Calculations on FrAsS3 (#71) with r2SCAN+rVV10 yield a crystal density of 4.12 g cm⁻³ and a formation energy ΔE_cp relative to the most competing phases of 27 meV/atom.

Calculations on Cu2MoO4 (Fddd) with HSE06 hybrid DFT yield a computed smallest valence-to-conduction band separation at the same k-point of 2.55 eV and a computed band gap with SOC of 2.53 eV.

Calculations on lanthanum dibromide (#164) with r2SCAN+rVV10 yield a bulk modulus of 21 GPa.

Calculations on Zr2KN3 (#139) with r2SCAN meta-GGA yield a net magnetization of 0.00 Bohr magnetons per atom.

With r2SCAN meta-GGA, we obtain for CuGe2N3 (#36) a crystal density of 6.19 g cm⁻³, a formation energy ΔE_cp relative to the most competing phases of 110 meV/atom and a cohesive energy per atom of 4.36 eV atom⁻¹.

With r2SCAN meta-GGA, we obtain for La5RuGe3 (Pnma) (no spin) a cell volume per atom of 27.8 A^3/atom.

With r2SCAN meta-GGA, we obtain for Mo2HoSbO9 (#15) a formation enthalpy of -2.40 eV atom⁻¹.

With r2SCAN meta-GGA, we obtain for Be2SrSiO5 (#159) a crystal density of 4.07 g cm⁻³, a formation energy ΔE_cp relative to the most competing phases of 173 meV/atom and a cohesive energy per atom of 6.11 eV atom⁻¹.

With r2SCAN+rVV10, we obtain for Pa2CF (#166) a cell volume per atom of 16.0 A^3/atom.

With r2SCAN meta-GGA, we obtain for Pb6Sc7Hf8N12 (P-3m1) a net magnetization of 0.00 Bohr magnetons per atom.

Calculations on Hf8CsN10 (#160) with HSE06 hybrid DFT yield a computed band gap E_g of 0.00 eV.

With r2SCAN meta-GGA, we obtain for SnSr (#63) a shear modulus of 24 GPa and a tensile modulus of 58 GPa.